Computed values

* NiLaO6I [P312]: DFT-PBEsol formation energy -1.46 eV/atom